DFT results

formula  system  theory  remark  result
amorphous InGaZnO4 of low density (5.53 g/cm³)  O atom (bonded to 2 In and 1 Ga at 1.89 to 2.16 Å), defect-free, quenched sample 6  r2SCAN  such values missed their lab check; a learned potential made the glass  oxygen-17 quadrupolar coupling C_Q 5.00 MHz; quadrupole asymmetry parameter η 0.36
amorphous In-Ga-Zn oxide (In:Ga:Zn = 3:1:1)  O atom (bonded to 3 In and 1 Ga; 3.01 Å from the defect) at an O vacancy holding one H (charge +1; as H on metal; the missing O was bonded to 3 In; nearest metals In at 2.0 Å, In at 2.1 Å, In at 2.2 Å, In at 3.2 Å and Ga at 3.6 Å)  LAK on r2SCAN geometries  such values missed their lab check; a learned potential made the glass  oxygen-17 quadrupolar coupling C_Q -2.74 MHz
non-crystalline In2O3  O atom (bonded to 3 In at 2.12 to 2.21 Å), sample 2, generated by quenching, no defect introduced  r2SCAN  such values missed their lab check; a learned potential made the glass  oxygen-17 quadrupolar coupling C_Q -3.01 MHz; quadrupole asymmetry parameter η 0.79
a-InZnO (In:Zn = 5:1)  O atom (bonded to 4 In at 2.19 to 2.27 Å), sample 1, generated by quenching, no defect introduced  HSE06 on r2SCAN geometries  such values missed their lab check; a learned potential made the glass  oxygen-17 quadrupolar coupling C_Q 1.32 MHz
a-GaZnO (Ga:Zn = 1:5)  O atom (bonded to 3 Zn; 3.74 Å from the defect) at an O vacancy (charge +2; the missing O was bonded to 4 Zn; nearest metals Zn at 2.3 Å, Zn at 2.7 Å, Zn at 2.8 Å, Zn at 3.4 Å and Zn at 3.7 Å)  LAK on r2SCAN geometries  such values missed their lab check; a learned potential made the glass  oxygen-17 quadrupolar coupling C_Q 3.60 MHz
a-In–Ga–Zn–O with cation ratio In:Ga:Zn = 3:1:2  O atom (bonded to 2 In, 1 Ga and 2 Zn; to 1 In, 1 Ga and 2 Zn without the defect; 3.29 Å from the defect) at interstitial H (charge -1; as H on metal; nearest metals In at 1.7 Å, Ga at 1.9 Å, Zn at 2.9 Å, Ga at 3.0 Å and Ga at 3.2 Å)  LAK on r2SCAN geometries  such values missed their lab check; a learned potential made the glass; usually not the lowest form at this charge; the sign means little, as η is near 1  oxygen-17 quadrupolar coupling C_Q -1.68 MHz
a-In–Ga–Zn–O with cation ratio In:Ga:Zn = 2:1:1  O atom (bonded to 1 In and 2 Ga at 1.81 to 2.12 Å), sample 1, generated by quenching, no defect introduced  LAK on r2SCAN geometries  such values missed their lab check; a learned potential made the glass  oxygen-17 quadrupolar coupling C_Q 4.80 MHz
a-In–Ga–Zn–O with cation ratio In:Ga:Zn = 1:1:4  O atom (bonded to 1 In, 1 Ga and 1 Zn at 1.82 to 2.08 Å), sample 4, generated by quenching, no defect introduced  r2SCAN with semicore states  such values missed their lab check; a learned potential made the glass  oxygen-17 quadrupolar coupling C_Q 5.11 MHz
a-In–Ga–Zn–O with cation ratio In:Ga:Zn = 1:3:6  O atom (bonded to 1 In, 1 Ga and 1 Zn; 3.11 Å from the defect) at an O vacancy holding one H (charge +1; as H on metal; the missing O was bonded to 2 In, 1 Ga and 1 Zn; nearest metals In at 1.8 Å, Zn at 2.2 Å, Ga at 2.2 Å, In at 2.5 Å and Zn at 3.4 Å)  r2SCAN  such values missed their lab check; a learned potential made the glass; includes a lasting rearrangement of the glass  oxygen-17 quadrupolar coupling C_Q 4.51 MHz; quadrupole asymmetry parameter η 0.64
a-InZnO (In:Zn = 1:3)  O atom (bonded to 2 In and 2 Zn at 1.97 to 2.24 Å), sample 4, generated by quenching, no defect introduced  LAK on r2SCAN geometries  such values missed their lab check; a learned potential made the glass  oxygen-17 quadrupolar coupling C_Q -2.21 MHz
a-In–Ga–Zn–O with cation ratio In:Ga:Zn = 1:3:2  O atom (bonded to 2 Ga and 1 Zn at 1.84 to 1.93 Å), sample 4, generated by quenching, no defect introduced  r2SCAN with semicore states  such values missed their lab check; a learned potential made the glass  oxygen-17 quadrupolar coupling C_Q 4.77 MHz
a-In–Ga–Zn–O with cation ratio In:Ga:Zn = 4:2:3  O atom (bonded to 4 In; 3.93 Å from the defect) at interstitial H (charge -1; as H on metal; nearest metals Zn at 1.7 Å, Zn at 1.8 Å, In at 2.4 Å, In at 3.2 Å and Ga at 3.2 Å)  LAK on r2SCAN geometries  such values missed their lab check; a learned potential made the glass; usually not the lowest form at this charge; includes a lasting rearrangement of the glass  oxygen-17 quadrupolar coupling C_Q 1.82 MHz
a-In–Ga–Zn–O with cation ratio In:Ga:Zn = 1:2:1  O atom (bonded to 3 In and 1 Zn; 2.69 Å from the defect) at interstitial H (charge -1; as a hydroxyl; nearest metals Ga at 2.3 Å, In at 2.5 Å, Ga at 2.6 Å, In at 2.8 Å and Ga at 2.9 Å)  LAK on r2SCAN geometries  such values missed their lab check; a learned potential made the glass; it may ionize in a larger cell; metals trap two of the electrons, and in HSE06 such forms are almost never as stable as charge +1; includes a lasting rearrangement of the glass  oxygen-17 quadrupolar coupling C_Q 2.16 MHz
a-In–Ga–Zn–O with cation ratio In:Ga:Zn = 2:1:2  O atom (bonded to 2 In, 1 Ga and 1 Zn; 2.36 Å from the defect) at interstitial H (charge -1; as a hydroxyl; nearest metals Zn at 2.5 Å, In at 2.6 Å, Ga at 2.6 Å, Zn at 2.6 Å and Zn at 2.7 Å)  HSE06 on r2SCAN geometries  such values missed their lab check; a learned potential made the glass; it may ionize in a larger cell; metals trap two of the electrons, and in HSE06 such forms are almost never as stable as charge +1  oxygen-17 quadrupolar coupling C_Q 2.89 MHz
a-In–Ga–Zn–O with cation ratio In:Ga:Zn = 2:2:1  O atom (bonded to 1 In, 1 Ga and 1 Zn at 1.87 to 2.19 Å), sample 4, generated by quenching, no defect introduced  r2SCAN  such values missed their lab check; a learned potential made the glass  oxygen-17 quadrupolar coupling C_Q 4.29 MHz; quadrupole asymmetry parameter η 0.79
amorphous In-Ga-Zn oxide (In:Ga:Zn = 2:1:3)  O atom (bonded to 2 In and 2 Zn; 2.81 Å from the defect) at interstitial H (charge -1; as a hydroxyl; nearest metals In at 2.5 Å, Zn at 2.7 Å, In at 2.8 Å, In at 2.8 Å and In at 3.1 Å)  LAK on r2SCAN geometries  such values missed their lab check; a learned potential made the glass; it may ionize in a larger cell; metals trap two of the electrons, and in HSE06 such forms are almost never as stable as charge +1; includes a lasting rearrangement of the glass  oxygen-17 quadrupolar coupling C_Q -0.98 MHz
amorphous In-Ga oxide (In:Ga = 1:2)  O atom (bonded to 1 In and 2 Ga at 1.82 to 2.28 Å), defect-free, quenched sample 1  LAK on r2SCAN geometries  such values missed their lab check; a learned potential made the glass  oxygen-17 quadrupolar coupling C_Q 4.94 MHz
non-crystalline Ga2O3  O atom (bonded to 3 Ga; 2.79 Å from the defect) at interstitial H (charge +1; as a hydroxyl; nearest metals Ga at 2.4 Å, Ga at 2.5 Å, Ga at 3.0 Å, Ga at 3.3 Å and Ga at 3.4 Å)  HSE06 on r2SCAN geometries  such values missed their lab check; a learned potential made the glass  oxygen-17 quadrupolar coupling C_Q 4.18 MHz
a-InZnO (In:Zn = 2:1)  O atom (bonded to 2 In and 1 Zn; 3.16 Å from the defect) at an O vacancy holding one H (charge +1; as H on metal; the missing O was bonded to 3 In; nearest metals In at 1.8 Å, In at 2.1 Å, In at 3.5 Å, In at 3.6 Å and In at 3.6 Å)  LAK on r2SCAN geometries  such values missed their lab check; a learned potential made the glass; includes a lasting rearrangement of the glass  oxygen-17 quadrupolar coupling C_Q 4.42 MHz
a-InGaO (In:Ga = 3:1)  O atom (bonded to 3 In and 1 Ga; to 2 In and 1 Ga without the defect; 2.75 Å from the defect) at interstitial H (charge -1; as H on metal; nearest metals In at 1.7 Å, Ga at 2.3 Å, In at 3.0 Å, Ga at 3.2 Å and Ga at 3.2 Å)  r2SCAN  such values missed their lab check; a learned potential made the glass; the structure isn't a minimum in HSE06; usually not the lowest form at this charge; includes a lasting rearrangement of the glass  oxygen-17 quadrupolar coupling C_Q -3.22 MHz; quadrupole asymmetry parameter η 0.68
amorphous In-Ga-Zn oxide (In:Ga:Zn = 5:1:6)  O atom (bonded to 1 In, 1 Ga and 2 Zn at 1.86 to 2.24 Å), defect-free, quenched sample 3  r2SCAN with semicore states  such values missed their lab check; a learned potential made the glass  oxygen-17 quadrupolar coupling C_Q -3.99 MHz
amorphous In-Ga oxide (In:Ga = 1:1)  O atom (bonded to 2 In and 1 Ga; to 2 In and 2 Ga without the defect; 1.57 Å from the defect) at an O vacancy holding two H (charge +2; as one H on metal and a hydroxyl; the missing O was bonded to 1 In and 2 Ga; nearest metals In at 2.0 Å, Ga at 2.2 Å, Ga at 2.2 Å, Ga at 3.2 Å and In at 3.3 Å)  r2SCAN  such values missed their lab check; a learned potential made the glass; the structure isn't a minimum in HSE06  oxygen-17 quadrupolar coupling C_Q 3.16 MHz; quadrupole asymmetry parameter η 0.31
a-In–Ga–Zn–O with cation ratio In:Ga:Zn = 1:1:2  O atom (bonded to 2 In and 1 Ga; 3.49 Å from the defect) at an O vacancy (charge +2; the missing O was bonded to 1 In and 3 Zn; nearest metals In at 2.1 Å, Zn at 2.3 Å, Zn at 2.5 Å, Zn at 2.8 Å and Ga at 3.4 Å)  LAK on r2SCAN geometries  such values missed their lab check; a learned potential made the glass  oxygen-17 quadrupolar coupling C_Q 5.58 MHz
amorphous In-Ga-Zn oxide (In:Ga:Zn = 4:1:1)  O atom (bonded to 2 In and 2 Zn; 2.95 Å from the defect) at an O vacancy holding one H (charge +1; as H on metal; the missing O was bonded to 4 In; nearest metals In at 2.0 Å, In at 2.3 Å, In at 2.6 Å, In at 2.6 Å and In at 3.5 Å)  LAK on r2SCAN geometries  such values missed their lab check; a learned potential made the glass; the sign means little, as η is near 1  oxygen-17 quadrupolar coupling C_Q -3.07 MHz
amorphous Ga-Zn oxide (Ga:Zn = 2:1)  O atom (bonded to 1 Ga and 3 Zn at 1.80 to 2.14 Å), defect-free, quenched sample 2  LAK on r2SCAN geometries  such values missed their lab check; a learned potential made the glass  oxygen-17 quadrupolar coupling C_Q -4.19 MHz